{"compound": "amorphous As19Se63.2Te17.8", "method": "HSE", "remark": "a learned potential made the glass", "calculated electronic band gap ignoring tail states [eV]": 1.90}
{"compound": "a-Se15Si30Te55", "method": "r²SCAN+rVV10", "remark": "a learned potential made the glass", "ρ [g/cm^3]": 4.270, "elastic modulus [GPa]": 15.4, "average coordination number": 2.65, "mean nearest-neighbour bond distance [Å]": 2.510, "energy of formation [eV per atom]": -0.0649}
{"compound": "a-Si–N (60 at.% Si and 40 at.% N, 2.550 g/cc)", "method": "r²SCAN", "remark": "a learned potential made the glass", "static relative permittivity": 11.0}
{"compound": "a-In0.75Sn0.15Ga0.1O1.575", "method": "r²SCAN with HSE06's shift", "remark": "a learned potential made the glass", "refractive index at 633 nm": 2.123}
{"compound": "a-Si0.72Al0.17Sc0.11OxNy (N/(N+O) = 0.3)", "method": "r²SCAN", "remark": "a learned potential made the glass", "ΔEf [eV per atom]": -2.383}
{"compound": "amorphous B43K26Si22Al9 oxide", "method": "r²SCAN", "remark": "a learned potential made the glass", "static relative permittivity": 5.53}
{"compound": "a-Sn0.65In0.24Zn0.11O1.77", "method": "r²SCAN+rVV10", "remark": "a learned potential made the glass", "ρ [g/cm^3]": 6.579, "elastic modulus [GPa]": 118, "average cation CN": 5.72, "mean nearest-neighbour bond distance [Å]": 2.085, "energy of formation [eV per atom]": -1.74}
{"compound": "amorphous Hf50La50 oxynitride with 50% N", "method": "r²SCAN", "remark": "a learned potential made the glass", "static relative permittivity": 25.3}
{"compound": "amorphous In37Sn29Mg18Ga16 oxide", "method": "r²SCAN with HSE06's shift", "remark": "a learned potential made the glass", "refractive index at 633 nm": 2.016}
{"compound": "a-As38Se16Te46", "method": "r²SCAN+rVV10", "remark": "a learned potential made the glass", "ρ [g/cm^3]": 5.179, "elastic modulus [GPa]": 17.8, "average coordination number": 2.41, "mean nearest-neighbour bond distance [Å]": 2.600, "energy of formation [eV per atom]": 0.0786}
{"compound": "a-Si0.82Y0.18O1.91", "method": "r²SCAN", "remark": "a learned potential made the glass", "ΔEf [eV per atom]": -3.045}
{"compound": "a-Ge15Sb27Se46Si12", "method": "r²SCAN with HSE06's shift", "remark": "a learned potential made the glass; this method failed a lab check: Tauc gap, between like materials", "calculated Tauc band gap [eV]": 0.973}